DFT results

HISS run on intermetallic YRhIn2 [Cmcm, #63] finished: volume = 21 Å³ per atom